Calculated properties

With GGA-PBEsol, we obtain for Al3PAs2 in P3m1 (+2.4% biaxial strain in the (0001) plane) a mean atomic volume of 22.9 Å3/atom.